formula & symmetry & system & functional & result \\
\hline
NiSi (nickel monosilicide) & #62 & Al_Si–N_Ni pair with N off-center, MnP structure, 96-atom host supercell, relaxed distance 4.27 Å, ideal site distance 4.09 Å, no common host neighbors, N with 3 Si and 1 Ni neighbors & r2SCAN & V$_{rel}$(pair) − ΣV_rel(isolated defects) -0.2 Å³; maximum displacement d$_{max}$ of the host atoms 0.50 Å; partial charge on aluminum from Bader analysis 1.92 e; d$_{min}$(Al-Ni) 2.37 Å; off-centre shift of aluminum relative to its lattice site 0.09 Å; partial charge on nitrogen from Bader analysis -2.19 e \\
Ir (iridium) & #225 & pair of substitutional manganese (replacing iridium) and interstitial nitrogen atoms, supercell of 108 sites, pair distance 4.22 Å, 1 shared host neighbour, N with 4 neighbouring Ir & r2SCAN & V$_{rel}$(pair) − ΣV_rel(isolated defects) -0.3 Å³; maximum displacement d$_{max}$ of the host atoms 0.28 Å; partial charge on manganese from Bader analysis 0.98 e; d$_{min}$(Mn-Ir) 2.54 Å; off-centre shift of manganese relative to its lattice site 0.06 Å; partial charge on nitrogen from Bader analysis -0.85 e \\
Cu (copper) & #225 & Mn_Cu–P_Cu defect pair, 108-site cell, d$_{pair}$ = 3.59 Å, site-to-site distance 3.57 Å, 4 host neighbors in common & r2SCAN & V$_{rel}$(pair) − ΣV_rel(isolated defects) 0.0 Å³; maximum displacement d$_{max}$ of the host atoms 0.04 Å; partial charge on manganese from Bader analysis 0.72 e; d$_{min}$(Mn-Cu) 2.55 Å; off-centre shift of manganese relative to its lattice site 0.03 Å; partial charge on phosphorus from Bader analysis -0.57 e \\
Ru & P63/mmc & O-S pair (interstitial O and S on Ru's site), 96-site supercell, 2.11 Å apart, sharing no host neighbours, O beside 3 Ru & r2SCAN & V$_{rel}$(pair) − ΣV_rel(isolated defects) -2.2 Å³; maximum displacement d$_{max}$ of the host atoms 0.21 Å; partial charge on oxygen from Bader analysis -0.91 e; d$_{min}$(O-Ru) 1.92 Å; partial charge on sulfur from Bader analysis -0.35 e; d$_{min}$(S-Ru) 2.22 Å \\